Simulation summary

orthorhombic LaAgAl3 [Cmcm, No. 63]
functional: DFT (r2SCAN)
plasma frequency: 4.30 eV
Fermi velocity v_F (rms): 6.59 ×10⁵ m/s
bulk resistivity × electron mean free path: 18.6 ×10⁻¹⁶ Ω m²
lowest free-carrier plasma energy: 3.91 eV
largest principal value of ω_p: 4.54 eV
product of resistivity and electron mean free path along the most favourable axis: 16.9 ×10⁻¹⁶ Ω m²

trigonal EuMgNi2Ge2 [P-3m1, No. 164]
functional: DFT (r2SCAN)
plasma frequency: 3.82 eV
Fermi velocity v_F (rms): 4.08 ×10⁵ m/s
bulk resistivity × electron mean free path: 14.5 ×10⁻¹⁶ Ω m²
lowest free-carrier plasma energy: 2.46 eV
largest principal value of ω_p: 4.35 eV
product of resistivity and electron mean free path along the most favourable axis: 11.3 ×10⁻¹⁶ Ω m²

MnCu6Al [P-6m2]
functional: DFT (r2SCAN)
plasma frequency: 4.12 eV
Fermi velocity v_F (rms): 5.15 ×10⁵ m/s
bulk resistivity × electron mean free path: 16.5 ×10⁻¹⁶ Ω m²
lowest free-carrier plasma energy: 3.73 eV
largest principal value of ω_p: 4.30 eV
product of resistivity and electron mean free path along the most favourable axis: 15.5 ×10⁻¹⁶ Ω m²

orthorhombic Mg5PtAu6 [Immm, No. 71]
functional: DFT (r2SCAN)
plasma frequency: 6.22 eV
Fermi velocity v_F (rms): 9.65 ×10⁵ m/s
bulk resistivity × electron mean free path: 12.8 ×10⁻¹⁶ Ω m²
lowest free-carrier plasma energy: 5.79 eV
largest principal value of ω_p: 6.65 eV
product of resistivity and electron mean free path along the most favourable axis: 11.8 ×10⁻¹⁶ Ω m²

tetragonal Nb4N5 [I4/m, No. 87]
functional: DFT (r2SCAN)
plasma frequency: 5.07 eV
Fermi velocity v_F (rms): 7.49 ×10⁵ m/s
bulk resistivity × electron mean free path: 15.1 ×10⁻¹⁶ Ω m²
lowest free-carrier plasma energy: 2.90 eV
largest principal value of ω_p: 7.76 eV
product of resistivity and electron mean free path along the most favourable axis: 7.10 ×10⁻¹⁶ Ω m²

rhombohedral AgSnTeSe [R-3m, No. 166]
functional: r2SCAN+rVV10
plasma frequency: 3.39 eV
Fermi velocity v_F (rms): 6.39 ×10⁵ m/s
bulk resistivity × electron mean free path: 28.1 ×10⁻¹⁶ Ω m²
lowest free-carrier plasma energy: 2.57 eV
largest principal value of ω_p: 3.73 eV
product of resistivity and electron mean free path along the most favourable axis: 23.4 ×10⁻¹⁶ Ω m²

trigonal Cs3Na2HgF9 [P-3m1, No. 164]
functional: DFT (r2SCAN)
plasma frequency: 0.44 eV
Fermi velocity v_F (rms): 0.47 ×10⁵ m/s
bulk resistivity × electron mean free path: 133 ×10⁻¹⁶ Ω m²
lowest free-carrier plasma energy: 0.27 eV
largest principal value of ω_p: 0.50 eV
product of resistivity and electron mean free path along the most favourable axis: 106 ×10⁻¹⁶ Ω m²

Y8BiSb3Te4 [R-3m]
functional: r2SCAN+rVV10
plasma frequency: 4.21 eV
Fermi velocity v_F (rms): 7.15 ×10⁵ m/s
bulk resistivity × electron mean free path: 20.7 ×10⁻¹⁶ Ω m²
lowest free-carrier plasma energy: 4.14 eV
largest principal value of ω_p: 4.25 eV
product of resistivity and electron mean free path along the most favourable axis: 20.5 ×10⁻¹⁶ Ω m²

Mg4Zn3 [R-3]
functional: DFT (r2SCAN)
plasma frequency: 7.00 eV
Fermi velocity v_F (rms): 10.8 ×10⁵ m/s
bulk resistivity × electron mean free path: 11.3 ×10⁻¹⁶ Ω m²
lowest free-carrier plasma energy: 6.94 eV
largest principal value of ω_p: 7.13 eV
product of resistivity and electron mean free path along the most favourable axis: 10.9 ×10⁻¹⁶ Ω m²

ThCr2Si2-type SmIr2Si2
functional: DFT (r2SCAN)
plasma frequency: 4.46 eV
Fermi velocity v_F (rms): 5.57 ×10⁵ m/s
bulk resistivity × electron mean free path: 16.4 ×10⁻¹⁶ Ω m²
lowest free-carrier plasma energy: 3.84 eV
largest principal value of ω_p: 5.50 eV
product of resistivity and electron mean free path along the most favourable axis: 11.8 ×10⁻¹⁶ Ω m²

monoclinic LaNi2Sn2 [P21/m, No. 11]
functional: DFT (r2SCAN)
plasma frequency: 4.13 eV
Fermi velocity v_F (rms): 4.66 ×10⁵ m/s
bulk resistivity × electron mean free path: 14.1 ×10⁻¹⁶ Ω m²
lowest free-carrier plasma energy: 3.44 eV
largest principal value of ω_p: 4.43 eV
product of resistivity and electron mean free path along the most favourable axis: 12.1 ×10⁻¹⁶ Ω m²

tetragonal Ti3TaNi2 [P4/mmm, No. 123]
functional: DFT (r2SCAN)
plasma frequency: 3.64 eV
Fermi velocity v_F (rms): 2.68 ×10⁵ m/s
bulk resistivity × electron mean free path: 11.1 ×10⁻¹⁶ Ω m²
lowest free-carrier plasma energy: 2.98 eV
largest principal value of ω_p: 3.93 eV
product of resistivity and electron mean free path along the most favourable axis: 9.54 ×10⁻¹⁶ Ω m²

trigonal Cm2SiAt2 [P-3m1, No. 164]
functional: r2SCAN+rVV10
plasma frequency: 1.40 eV
Fermi velocity v_F (rms): 4.73 ×10⁵ m/s
bulk resistivity × electron mean free path: 130 ×10⁻¹⁶ Ω m²
lowest free-carrier plasma energy: 0.27 eV
largest principal value of ω_p: 1.70 eV
product of resistivity and electron mean free path along the most favourable axis: 88.1 ×10⁻¹⁶ Ω m²

tetragonal La2Ni2In [P4/mbm, No. 127]
functional: DFT (r2SCAN)
plasma frequency: 3.63 eV
Fermi velocity v_F (rms): 4.05 ×10⁵ m/s
bulk resistivity × electron mean free path: 15.9 ×10⁻¹⁶ Ω m²
lowest free-carrier plasma energy: 3.37 eV
largest principal value of ω_p: 4.11 eV
product of resistivity and electron mean free path along the most favourable axis: 13.1 ×10⁻¹⁶ Ω m²

orthorhombic Ag4In [Fdd2, No. 43]
functional: DFT (r2SCAN)
plasma frequency: 6.54 eV
Fermi velocity v_F (rms): 11.2 ×10⁵ m/s
bulk resistivity × electron mean free path: 13.4 ×10⁻¹⁶ Ω m²
lowest free-carrier plasma energy: 6.53 eV
largest principal value of ω_p: 6.55 eV
product of resistivity and electron mean free path along the most favourable axis: 13.1 ×10⁻¹⁶ Ω m²

rhombohedral LaNb2Ni9 [R-3m, No. 166]
functional: DFT (r2SCAN)
plasma frequency: 2.26 eV
Fermi velocity v_F (rms): 1.98 ×10⁵ m/s
bulk resistivity × electron mean free path: 20.4 ×10⁻¹⁶ Ω m²
lowest free-carrier plasma energy: 2.19 eV
largest principal value of ω_p: 2.38 eV
product of resistivity and electron mean free path along the most favourable axis: 19.1 ×10⁻¹⁶ Ω m²